Simulation summary

We ran Boltzmann equation in r2SCAN+U on O3-LiCrO<sub>2</sub> (temperature: 300) and found that its mean relative phonon linewidth at room temperature (BTE, r2SCAN+U) is 2.37 % and its proportion of κ<sub>lat</sub> due to intermode phonon tunnelling at room temperature (Boltzmann transport, r²SCAN+U) is 1.58 %. When CrIr<sub>2</sub>V<sub>3</sub>O<sub>12</sub> in Imm2, orthorhombic (temperature: 300, grain: 50) is calculated with Boltzmann equation in r2SCAN+U, the mean relative phonon linewidth at room temperature (BTE, r2SCAN+U) is 0.76 %. When Mg<sub>7</sub>NiO<sub>8</sub> in P4/mmm, tetragonal (temperature: 300, grain: 20) is calculated with Boltzmann equation in r2SCAN+U, the mean relative phonon linewidth at room temperature (BTE, r2SCAN+U) is 0.78 %. We ran Boltzmann equation in r2SCAN+U on Ge2VO6 in P42/mnm (temperature: 300) and found that its mean relative phonon linewidth at room temperature (BTE, r2SCAN+U) is 1.08 % and its proportion of κ<sub>lat</sub> due to intermode phonon tunnelling at room temperature (Boltzmann transport, r²SCAN+U) is 2.48 %. We ran Boltzmann equation in r2SCAN+U on MgVO<sub>2</sub> in P4/mmm, tetragonal (temperature: 300) and found that its mean relative phonon linewidth at room temperature (BTE, r2SCAN+U) is 0.80 % and its proportion of κ<sub>lat</sub> due to intermode phonon tunnelling at room temperature (Boltzmann transport, r²SCAN+U) is 0.46 %. When NiRu(BO<sub>3</sub>)<sub>2</sub> in R-3, rhombohedral (temperature: 300) is calculated with Boltzmann equation in r2SCAN+U, the mean relative phonon linewidth at room temperature (BTE, r2SCAN+U) is 0.94 % and the proportion of κ<sub>lat</sub> due to intermode phonon tunnelling at room temperature (Boltzmann transport, r²SCAN+U) is 1.55 %. When Cs<sub>3</sub>NiO<sub>2</sub>(O<sub>2</sub>) in P-1, triclinic (temperature: 300) is calculated with Boltzmann equation in r2SCAN+U, the mean relative phonon linewidth at room temperature (BTE, r2SCAN+U) is 6.28 % and the proportion of κ<sub>lat</sub> due to intermode phonon tunnelling at room temperature (Boltzmann transport, r²SCAN+U) is 12.91 %. When CrHfSbO<sub>6</sub> in P-31c, trigonal (temperature: 300) is calculated with Boltzmann equation in r2SCAN+U, the mean relative phonon linewidth at room temperature (BTE, r2SCAN+U) is 0.75 % and the proportion of κ<sub>lat</sub> due to intermode phonon tunnelling at room temperature (Boltzmann transport, r²SCAN+U) is 1.41 %. When TlCuO in I-4m2, tetragonal (temperature: 300) is calculated with Boltzmann equation in r2SCAN+U, the mean relative phonon linewidth at room temperature (BTE, r2SCAN+U) is 9.30 %. We ran Boltzmann equation in r2SCAN+U+rVV10 on MnV<sub>3</sub>Cl<sub>8</sub> in P-3m1, trigonal (temperature: 300) and found that its mean relative phonon linewidth at room temperature (BTE, r2SCAN+U) is 1.50 % and its proportion of κ<sub>lat</sub> due to intermode phonon tunnelling at room temperature (Boltzmann transport, r²SCAN+U) is 2.00 %. We ran Boltzmann equation in r2SCAN+U on W<sub>3</sub>Si<sub>2</sub>O<sub>12</sub> in C2/c, monoclinic (temperature: 300) and found that its mean relative phonon linewidth at room temperature (BTE, r2SCAN+U) is 4.00 % and its proportion of κ<sub>lat</sub> due to intermode phonon tunnelling at room temperature (Boltzmann transport, r²SCAN+U) is 36.05 %. When Cs<sub>2</sub>TlCu<sub>3</sub>O<sub>3</sub> in I-4, tetragonal (temperature: 300) is calculated with Boltzmann equation in r2SCAN+U, the mean relative phonon linewidth at room temperature (BTE, r2SCAN+U) is 9.40 %. When Mg<sub>3</sub>NiO<sub>4</sub> in Pm-3m, cubic (temperature: 300, grain: 20) is calculated with Boltzmann equation in r2SCAN+U, the mean relative phonon linewidth at room temperature (BTE, r2SCAN+U) is 0.87 % and the proportion of κ<sub>lat</sub> due to intermode phonon tunnelling at room temperature (Boltzmann transport, r²SCAN+U) is 1.62 %. We ran Boltzmann equation in r2SCAN+U on CuBe2CrO4 in P-3m1 (temperature: 300) and found that its mean relative phonon linewidth at room temperature (BTE, r2SCAN+U) is 0.40 % and its proportion of κ<sub>lat</sub> due to intermode phonon tunnelling at room temperature (Boltzmann transport, r²SCAN+U) is 0.25 %. We ran Boltzmann equation in r2SCAN+U on CuCmO<sub>2</sub> in R-3m, rhombohedral (temperature: 300, grain: 50) and found that its mean relative phonon linewidth at room temperature (BTE, r2SCAN+U) is 4.20 % and its proportion of κ<sub>lat</sub> due to intermode phonon tunnelling at room temperature (Boltzmann transport, r²SCAN+U) is 2.91 %. When NiGeO<sub>3</sub> in R-3, rhombohedral (temperature: 300) is calculated with Boltzmann equation in r2SCAN+U+rVV10, the mean relative phonon linewidth at room temperature (BTE, r2SCAN+U) is 1.18 % and the proportion of κ<sub>lat</sub> due to intermode phonon tunnelling at room temperature (Boltzmann transport, r²SCAN+U) is 1.53 %. We ran Boltzmann equation in r2SCAN+U+rVV10 on MnZr<sub>2</sub>Cl<sub>6</sub> in P-3m1, trigonal (temperature: 300) and found that its mean relative phonon linewidth at room temperature (BTE, r2SCAN+U) is 1.40 % and its proportion of κ<sub>lat</sub> due to intermode phonon tunnelling at room temperature (Boltzmann transport, r²SCAN+U) is 1.00 %. We ran Boltzmann equation in r2SCAN+U+rVV10 on Ni<sub>2</sub>GeO<sub>4</sub> in Fd-3m, cubic (temperature: 300) and found that its mean relative phonon linewidth at room temperature (BTE, r2SCAN+U) is 0.87 % and its proportion of κ<sub>lat</sub> due to intermode phonon tunnelling at room temperature (Boltzmann transport, r²SCAN+U) is 1.44 %. We ran Boltzmann equation in r2SCAN+U on delafossite CuScO<sub>2</sub> in R-3m, rhombohedral (temperature: 300) and found that its mean relative phonon linewidth at room temperature (BTE, r2SCAN+U) is 1.60 % and its proportion of κ<sub>lat</sub> due to intermode phonon tunnelling at room temperature (Boltzmann transport, r²SCAN+U) is 0.60 %. When Mg<sub>3</sub>NiSi<sub>2</sub>O<sub>8</sub> in R-3m, rhombohedral (temperature: 300) is calculated with Boltzmann equation in r2SCAN+U, the mean relative phonon linewidth at room temperature (BTE, r2SCAN+U) is 0.82 % and the proportion of κ<sub>lat</sub> due to intermode phonon tunnelling at room temperature (Boltzmann transport, r²SCAN+U) is 2.10 %. We ran Boltzmann equation in r2SCAN+U on ZnNiMnF<sub>6</sub> in P4<sub>2</sub>nm, tetragonal (temperature: 300) and found that its mean relative phonon linewidth at room temperature (BTE, r2SCAN+U) is 2.64 % and its proportion of κ<sub>lat</sub> due to intermode phonon tunnelling at room temperature (Boltzmann transport, r²SCAN+U) is 10.17 %. We ran Boltzmann equation in r2SCAN+U on ZnCoCr<sub>4</sub>O<sub>8</sub> in F-43m, cubic (temperature: 300) and found that its mean relative phonon linewidth at room temperature (BTE, r2SCAN+U) is 0.50 % and its proportion of κ<sub>lat</sub> due to intermode phonon tunnelling at room temperature (Boltzmann transport, r²SCAN+U) is 1.00 %. We ran Boltzmann equation in r2SCAN+U on Rb<sub>3</sub>NiO<sub>3</sub> in P2<sub>1</sub>/c, monoclinic (temperature: 300) and found that its mean relative phonon linewidth at room temperature (BTE, r2SCAN+U) is 8.10 %. When V<sub>2</sub>SiO<sub>4</sub> in Fd-3m, cubic (temperature: 300) is calculated with Boltzmann equation in r2SCAN+U, the mean relative phonon linewidth at room temperature (BTE, r2SCAN+U) is 0.69 % and the proportion of κ<sub>lat</sub> due to intermode phonon tunnelling at room temperature (Boltzmann transport, r²SCAN+U) is 1.65 %.